Computed values

tetragonal CoPtSi2 (P4mm, #99) by WC (remark: doubtful: it includes the strain energy of another functional's geometry) → formation energy -0.52 eV/atom
tetragonal Sr3VMoO7 (I4mm, #107) by DFT-PBE → formation energy -2.63 eV/atom
tetragonal BiGeSbTe4 (I-4m2, #119) by RPBE → formation energy -0.03 eV/atom
Ba2ZrSnO6 (P4/mmm) by DFT-PBE (remark: doubtful: it includes the strain energy of another functional's geometry) → formation energy -2.67 eV/atom